Formula, Symmetry, Case, Functional, Change in cell volume [%]
CdSnO₂, P4mm, under an applied pressure of 2 GPa, r²SCAN+D3(BJ), -4.923
Fe₂Ni, I4/mmm, under an applied pressure of 4.5 GPa, PBE, -2.571